Simulation summary

Calculations on monoclinic erbium molybdenum carbide Er2Mo2C3 in C2/m with r2SCAN, for the best-conducting or the mean polarisation (remark: above a zero of ε1 at 2.88 eV that is too damped to count) yield an energy of the lowest plasmon for the best-conducting or the mean polarisation of 18.19 eV. Calculations on orthorhombic nickel monophosphide in Pbca with r2SCAN+rVV10, for the best-conducting or the mean polarisation (remark: above a zero of ε1 at 0.32 eV that is too damped to count) yield an energy of the lowest plasmon for the best-conducting or the mean polarisation of 21.32 eV. Calculations on rhombohedral AsSc2Te in R-3m (wavelength: 633, thickness: 10) with r2SCAN, for the best-conducting or the mean polarisation yield an energy of the lowest plasmon for the best-conducting or the mean polarisation of 1.13 eV. Calculations on Zr4GeSb7 in Pm with r2SCAN, for the best-conducting or the mean polarisation (remark: above a zero of ε1 at 0.48 eV that is too damped to count) yield an energy of the lowest plasmon for the best-conducting or the mean polarisation of 16.73 eV. With r2SCAN, for the best-conducting or the mean polarisation, we obtain for rhombohedral Ta-Mo-Fe compound Ta5Mo4Fe in R-3m (wavelength: 633, thickness: 10) (remark: above a zero of ε1 at 2.30 eV that is too damped to count) an energy of the lowest plasmon for the best-conducting or the mean polarisation of 15.16 eV. With r2SCAN, for the best-conducting or the mean polarisation, we obtain for trigonal magnesium zinc antimonide MgZn2Sb2 in P-3m1 (remark: above a zero of ε1 at 0.48 eV that is too damped to count) an energy of the lowest plasmon for the best-conducting or the mean polarisation of 13.91 eV. Calculations on hexagonal niobium monosulfide in P-6m2 with r2SCAN, for the best-conducting or the mean polarisation yield an energy of the lowest plasmon for the best-conducting or the mean polarisation of 1.83 eV. With r2SCAN, for the best-conducting or the mean polarisation, we obtain for monoclinic GeTe5Y5 in C2/m an energy of the lowest plasmon for the best-conducting or the mean polarisation of 0.94 eV. Calculations on L21 Ni2ScSn with r2SCAN+rVV10, for the best-conducting or the mean polarisation (remark: above a zero of ε1 at 1.00 eV that is too damped to count) yield an energy of the lowest plasmon for the best-conducting or the mean polarisation of 14.62 eV. With r2SCAN, for the best-conducting or the mean polarisation, we obtain for orthorhombic scandium platinum silicide Sc2Pt3Si2 in Pbam (remark: above a zero of ε1 at 0.44 eV that is too damped to count) an energy of the lowest plasmon for the best-conducting or the mean polarisation of 19.29 eV. With r2SCAN, for the best-conducting or the mean polarisation, we obtain for hexagonal dicobalt germanide in P63/mmc (remark: above a zero of ε1 at 0.63 eV that is too damped to count) an energy of the lowest plasmon for the best-conducting or the mean polarisation of 21.63 eV. With r2SCAN+rVV10, for the best-conducting or the mean polarisation, we obtain for tetragonal CHf4N in I41md (remark: above a zero of ε1 at 1.18 eV that is too damped to count) an energy of the lowest plasmon for the best-conducting or the mean polarisation of 18.10 eV. With r2SCAN, for the best-conducting or the mean polarisation, we obtain for Ta2Cu in I4/mmm (remark: above a zero of ε1 at 2.11 eV that is too damped to count) an energy of the lowest plasmon for the best-conducting or the mean polarisation of 19.99 eV. Calculations on monoclinic zirconium zinc oxide Zr4Zn2O in C2/m with r2SCAN, for the best-conducting or the mean polarisation (remark: above a zero of ε1 at 1.13 eV that is too damped to count) yield an energy of the lowest plasmon for the best-conducting or the mean polarisation of 15.75 eV. With r2SCAN, for the best-conducting or the mean polarisation, we obtain for Sc2BiO in P4/nmm (remark: above a zero of ε1 at 0.69 eV that is too damped to count) an energy of the lowest plasmon for the best-conducting or the mean polarisation of 13.47 eV. With PBEsol, for the best-conducting or the mean polarisation, we obtain for tetragonal lanthanum aluminum oxide La4Al3O10 in I4/mmm (wavelength: 555, thickness: 200) (remark: above a zero of ε1 at 0.68 eV that is too damped to count) an energy of the lowest plasmon for the best-conducting or the mean polarisation of 11.54 eV. With r2SCAN, for the best-conducting or the mean polarisation, we obtain for monoclinic strontium ruthenium niobium oxide Sr2RuNbO6 in P21/c (wavelength: 633, thickness: 10) an energy of the lowest plasmon for the best-conducting or the mean polarisation of 0.88 eV. Calculations on hexagonal CSi3Ti5 in P63/mcm with r2SCAN, for the best-conducting or the mean polarisation (remark: above a zero of ε1 at 0.95 eV that is too damped to count) yield an energy of the lowest plasmon for the best-conducting or the mean polarisation of 17.81 eV. With r2SCAN, for the best-conducting or the mean polarisation, we obtain for rhombohedral Y-Mn-Co compound Y2Mn5Co12 in R-3m an energy of the lowest plasmon for the best-conducting or the mean polarisation of 8.52 eV. Calculations on V4W3Al in Pmmm (wavelength: 633, thickness: 10) with PBEsol, for the best-conducting or the mean polarisation (remark: above a zero of ε1 at 3.02 eV that is too damped to count) yield an energy of the lowest plasmon for the best-conducting or the mean polarisation of 22.25 eV. With r2SCAN, for the best-conducting or the mean polarisation, we obtain for trigonal scandium tin oxide Sc6Sn2O in P-3m1 (remark: above a zero of ε1 at 1.02 eV that is too damped to count) an energy of the lowest plasmon for the best-conducting or the mean polarisation of 14.29 eV. Calculations on NiAs-type scandium monotelluride in P63/mmc (wavelength: 633, thickness: 10) with r2SCAN, for the best-conducting or the mean polarisation yield an energy of the lowest plasmon for the best-conducting or the mean polarisation of 2.00 eV. Calculations on tetragonal cesium niobium oxide CsNb4O6 in P4/mmm with r2SCAN, for the best-conducting or the mean polarisation (remark: above a zero of ε1 at 0.86 eV that is too damped to count) yield an energy of the lowest plasmon for the best-conducting or the mean polarisation of 11.92 eV. Calculations on tetragonal Mo-Ni compound MoNi8 in I4/mmm with r2SCAN+rVV10, for the best-conducting or the mean polarisation (remark: above a zero of ε1 at 11.00 eV that is too damped to count) yield an energy of the lowest plasmon for the best-conducting or the mean polarisation of 12.69 eV. Calculations on Ti2CN in R-3m with r2SCAN, for the best-conducting or the mean polarisation (remark: above a zero of ε1 at 1.73 eV that is too damped to count) yield an energy of the lowest plasmon for the best-conducting or the mean polarisation of 12.29 eV. Calculations on orthorhombic La-Zn-Sn compound La2Zn5Sn in Cmcm with r2SCAN, for the best-conducting or the mean polarisation (remark: above a zero of ε1 at 1.09 eV that is too damped to count) yield an energy of the lowest plasmon for the best-conducting or the mean polarisation of 12.70 eV. Calculations on alpha-diplatinum silicide with r2SCAN, for the best-conducting or the mean polarisation (remark: above a zero of ε1 at 3.58 eV that is too damped to count) yield an energy of the lowest plasmon for the best-conducting or the mean polarisation of 22.34 eV. Calculations on trigonal hafnium zirconium nitride HfZrN in P3m1 with r2SCAN, for the best-conducting or the mean polarisation (remark: above a zero of ε1 at 0.71 eV that is too damped to count) yield an energy of the lowest plasmon for the best-conducting or the mean polarisation of 16.36 eV. With r2SCAN, for the best-conducting or the mean polarisation, we obtain for tetragonal lanthanum thorium nitride LaTh4N5 in I4/m an energy of the lowest plasmon for the best-conducting or the mean polarisation of 2.36 eV. With r2SCAN+rVV10, for the best-conducting or the mean polarisation, we obtain for La5Te5S2 in C2/m (remark: above a zero of ε1 at 0.74 eV that is too damped to count) an energy of the lowest plasmon for the best-conducting or the mean polarisation of 14.02 eV. With r2SCAN, for the best-conducting or the mean polarisation, we obtain for L21 AlNi2Ta (remark: above a zero of ε1 at 1.51 eV that is too damped to count) an energy of the lowest plasmon for the best-conducting or the mean polarisation of 16.69 eV. Calculations on Cu7Ge3 in C2/m with r2SCAN, for the best-conducting or the mean polarisation yield an energy of the lowest plasmon for the best-conducting or the mean polarisation of 17.13 eV.